## Sn9Si2C [P3m1]
MS-B86bl results
density of states within about 0.4 eV of the Fermi level: 0.201 states/eV per atom

## Ta6W5Mo [Immm]
DFT-HSE06 results
density of states within about 0.4 eV of the Fermi level: 0.653 states/eV per atom

## Hf5TiC2N4 [C2/m]
BLYP results
density of states within about 0.4 eV of the Fermi level: 0.290 states/eV per atom

## NbW3S3Se5 [P3m1], under 2 GPa
HSE06+D3(BJ) results
density of states within about 0.4 eV of the Fermi level: 0.165 states/eV per atom

## HfZr2Ru4Ge2Si2 [Immm], in the HfZr2Ni4Ge2Si2 lattice
HSEsol results
density of states within about 0.4 eV of the Fermi level: 0.371 states/eV per atom

## Fe5Si7 [I4mm]
DFT-r2SCAN results
density of states within about 0.4 eV of the Fermi level: 0.525 states/eV per atom
spin polarisation near the Fermi level: -57.07 %
largest spin moment on one atom: 1.417 μB

## MgHfZnCd [Cm]
DFT-r2SCAN results
density of states within about 0.4 eV of the Fermi level: 0.378 states/eV per atom
energy relative to the Pmmm order: -12.87 meV/atom

## Cs3KO8 [C2]
DFT (LDA) results
density of states within about 0.4 eV of the Fermi level: 1.250 states/eV per atom